First-principles data

We ran LAK on r2SCAN geometries on an O atom (bonded to 2 Ga and 1 Zn at 1.80 to 1.91 Å) in InGaZnO4 (amorphous, low density, 5.24 g/cm³) (defect-free, quenched sample 2) (remark: such values missed their lab check; a learned potential made the glass) and found that its C_Q (e²qQ/h) of ¹⁷O is 5.11 MHz.